First-principles data

formula; space group; system; theory; remark; result; measured
UAgSb2; P4/nmm; -; LDA; -; "electronic DOS in a window of about ±0.2 eV centered on the Fermi energy 2.176 states/eV per atom; spin polarisation in the vicinity of the Fermi level 87.39 %; maximum local spin moment 2.126 μ_B"; -
Ta2OsIr2NiZn2; C222; at 10 GPa; MVS; -; electronic DOS in a window of about ±0.4 eV centered on the Fermi energy 0.387 states/eV per atom; -
CsRbNa2Cd2O4; C2; -2.4% biaxial strain parallel to (001); PET-OMat-S (machine-learned potential); -; cell volume per atom 19.0 A^3/atom; -
Cs2NaZnF6; Fm-3m; -0.5% biaxial strain parallel to (111); LDA; doubtful: the average over energy may be far from the value at the Fermi level itself, and can even change the other way; electronic DOS in a window of about ±0.2 eV centered on the Fermi energy 1.081 states/eV per atom; -
Zr4V4SiGe3; Pm; -; HSE06; -; cell volume per atom 16.5 A^3/atom; -
Ta8Hg; I4/mmm; -; r2SCAN; -; cell volume per atom 18.3 A^3/atom; -
IrNi6AgAl8; Cmmm; -; r2SCAN; -; calculated energy gap 0.00 eV; -
Cr2Ir; Fd-3m; +1% biaxial strain parallel to (001); PET-OMAD-S (machine-learned potential); -; "strain energy 3.071 meV atom⁻¹; mean in-plane stress (negative in compression) 4.121 GPa"; -
C8H8N2O2; C2/c; at 3 GPa; rVV10; without LO-TO splitting; maximum zone-center phonon frequency (no LO-TO splitting) 3155 cm^-1; -
Os4Rh5; I4/mmm; with the lattice vectors of Os4Pt5; AM05; -; electronic DOS in a window of about ±0.2 eV centered on the Fermi energy 0.909 states/eV per atom; -
LaOsAl4; Pmma; -; rMS-RPBEl; doubtful: it includes the strain energy of another functional's geometry; formation energy per atom -0.51 eV per atom; -
Cs2SiF6; Fm-3m; -1% biaxial strain parallel to (111); sX-LDA; -; calculated energy gap 9.35 eV; -
YBiS; P4/nmm; -; PBEsol; -; bulk elastic modulus 72 GPa; -
scheelite-type CaMoO4; I4_1/a; +2% biaxial strain parallel to (001); PBEsol; -; "lowest Γ-point phonon frequency excluding acoustic modes (imaginary reported as negative) 112.6 cm^-1; mean electronic dielectric constant ε∞ 4.013; direction-averaged n(0) 2.003; Δn (ne − no) 0.007"; "unstrained CaMoO4 (powellite, I41/a): size of the birefringence 0.011 (at 589 nm); unstrained CaMoO4 (powellite, tetragonal, I41/a): refractive index 1.974 (at 589 nm)"
Co3Mn2Pd2Ni; P-4m2; -; MACE-MPA-0 (machine-learned potential); -; formation energy per atom 0.04 eV per atom; -
Sr2TaO4; I4/mmm; -; HSE06; -; electronic DOS in a window of about ±0.2 eV centered on the Fermi energy 0.254 states/eV per atom; -